First-principles data

crystal	system	functional	remark	result
wurtzite AlN with 8.33% Zn and 8.33% Ti on the cation sublattice	(0001) film, -2% biaxial strain, one Al40Zn4Ti4N48 SQS	r2SCAN+rVV10	the same calculation in HSE06 missed its lab check	computed E_gap (counting any defect levels) 2.1 eV
rutile-phase TiO2	fully relaxed, space group P42/mnm	HSE06 on r2SCAN+rVV10 geometries	not checked against measurements	computed E_gap 3.4 eV
vertical stack of 4 MoSe2 monolayers in the order AbA/CaC/AcA/CbC	registry given bottom first, anions in caps	optB86b-vdW	not checked against measurements	computed E_gap 1.0 eV
wurtzite ZnO with Mg on 33.3% of the cation sites	(0001) film at 0% biaxial strain, one quasi-random Zn32Mg16O48 cell	HSE06 on r2SCAN+rVV10 geometries	this method missed its lab check	computed E_gap (counting any defect levels) 3.3 eV
polar o-Hf0.5Zr0.5O2 with 3.12% of the cations replaced by Ca and 1.56% of the O sites left vacant as compensation	(001) film, -3% biaxial strain, one Zr16Hf15CaO63 SQS, lowest-barrier unconstrained switching path found, 32 f.u.	HSE06 on r2SCAN+rVV10 geometries	-	computed E_gap (at the transition state) 5.3 eV
a 4-layer stack of H-MoTe2 in AbA BcB CbC BcB stacking	sites lettered from the bottom, anions in capitals	HSE06 on r2SCAN+rVV10 geometries	not checked against measurements	computed E_gap 1.3 eV
wurtzite AlN with Mg on 16.7% of the cation sites and Hf on 16.7% of the cation sites	(0001) film at -2% biaxial strain, one quasi-random Al32Mg8Hf8N48 cell	r2SCAN+rVV10	the same calculation in HSE06 missed its lab check	computed E_gap (counting any defect levels) 2.6 eV
polar orthorhombic (Pca2_1) HfO2, Gd on 12.5% of cation sites, Ge on 6.25% of cation sites, compensating O vacancies on 3.12% of O sites	fully relaxed, single Hf26Gd4Ge2O62 SQS	LDA	not checked against measurements; 4f levels left out	computed E_gap (counting any defect levels) 3.4 eV
tantalum- and nitrogen-doped tetragonal Hf0.5Zr0.5O2 (space group P42/nmc) with Ta on 3.12% of the cation sites and N on 1.56% of the anion sites	fully relaxed, single Zr16Hf15TaO63N SQS	LDA	not checked against measurements	computed E_gap (counting any defect levels) 3.7 eV
Si-doped polar orthorhombic HfO2 (Pca2₁) with Si on 3.12% of cation sites	fully relaxed, single Hf31SiO64 SQS	LDA	not checked against measurements	computed E_gap (counting any defect levels) 4.3 eV
Ca/Mo co-substituted Pca2₁ HfO2 (Ca on 6.25% of cation sites, Mo on 6.25% of cation sites)	fully relaxed, one Hf28Ca2Mo2O64 SQS, uniform shift-across (SA) switching path through Pbcm, O passing through the cation planes	HSE06 on r2SCAN+rVV10 geometries	-	computed E_gap (at the transition state) 3.1 eV
Si-doped polar orthorhombic Hf0.5Zr0.5O2 (Pca2₁) with Si on 6.25% of cation sites	Hf15Zr15Si2O64 SQS (one configuration), (111) film strained biaxially by -1%, collective polarization reversal with role reversal of polar and spacer layers	HSE06 on r2SCAN+rVV10 geometries	another path to the same state is lower	computed E_gap (at the transition state) 6.1 eV
5-layer stack of MoS2 in AbA CaC AcA CaC AcA stacking	registry given bottom first, anions in caps	rev-vdW-DF2	not checked against measurements	computed E_gap 0.9 eV
polar o-ZrO2 with 6.25% of the cations replaced by Ni and 3.12% of the O sites left vacant as compensation	zero external stress, single Zr30Ni2O62 SQS cell, concerted ferroelectric switching via tetragonal geometry	HSE06 on r2SCAN+rVV10 geometries	-	computed E_gap (at the transition state) 4.5 eV
rutile TiO2 with 1 Al for Ti and 1 Cl for O in 8 formula units	lowest arrangement found, stress-free, space group Cm	LDA	not checked against measurements	computed E_gap 2.0 eV
wurtzite AlN with 41.7% Sc on the cation sublattice, the Sc atoms filling neighboring basal planes in turn	stress: 0, cell: Al28Sc20N48, polarization switching: homogeneous, path: via layered hexagonal	HSE06 on r2SCAN+rVV10 geometries	-	computed E_gap (at the transition state) 3.7 eV
lanthanum- and fluorine-doped tetragonal ZrO2 (space group P42/nmc) with La on 3.12% of the cation sites and F on 1.56% of the anion sites	fully relaxed, single Zr31LaO63F SQS	r2SCAN+rVV10	not checked against measurements	computed E_gap (counting any defect levels) 4.5 eV
180° (110) wall between ferroelectric domains of Pca21 orthorhombic Hf0.75Zr0.25O2	with the tetragonal pattern kept and the polar layers in register, cations ordered with one Zr in each 12-atom cell	HSE06 on r2SCAN+rVV10 geometries	not checked against measurements	computed E_gap (of a single domain, on the supercell's k-mesh) 5.8 eV; computed E_gap (with the walls, on the supercell's k-mesh) 5.7 eV; valence band edge relative to the single-domain value 0.11 eV; conduction band edge relative to a single domain's 0.01 eV
N-substituted m-phase ZrO2 (P21/c) with an anion-site N fraction of 6.25% and a compensating O-vacancy fraction of 3.12%	relaxed lattice, Zr32O58N4 simulation cell	PBEsol	not checked against measurements	computed E_gap (counting any defect levels) 3.1 eV
rock salt AlN with Zn on 33.3% of the cation sites and V on 16.7% of the cation sites	stress-free, one quasi-random Al24Zn16V8N48 cell	HSE06 on r2SCAN+rVV10 geometries	this method missed its lab check	computed E_gap (counting any defect levels) 1.3 eV
polar orthorhombic (Pca21) Hf0.5Zr0.5O2 with Mg on 3.12% of the cation sites and compensating vacancies on 1.56% of the O sites	(001) film at 0% biaxial strain, one quasi-random Zr16Hf15MgO63 cell, uniform polarization reversal through the tetragonal structure	HSE06 on r2SCAN+rVV10 geometries	-	computed E_gap (at the transition state) 5.6 eV
polar orthorhombic (Pca2_1) ZrO2, La on 6.25% of cation sites, Ti on 3.12% of cation sites, compensating O vacancies on 1.56% of O sites	zero external stress, single Zr29La2TiO63 SQS cell, concerted ferroelectric switching via tetragonal geometry	HSE06 on r2SCAN+rVV10 geometries	-	computed E_gap (at the transition state) 4.8 eV
monoclinic HfO2 (space group P21/c) in which strontium substitutes for 6.25% of the cations, filling one by one consecutive cation layers normal to b of the polar phase, and 3.12% of the oxygen sites are left empty to compensate	relaxed lattice, Hf30Sr2O62 simulation cell	LDA	not checked against measurements	computed E_gap (counting any defect levels) 4.0 eV
16-formula-unit rutile TiO2 cell containing 3 Ga in place of Ti and 1 more in interstitial positions	lowest in energy of the arrangements tried, cell shape and volume relaxed, space group P1	HSE06 on r2SCAN+rVV10 geometries	not checked against measurements; the rutile cell can't hold a distortion that may lower it	computed E_gap 3.8 eV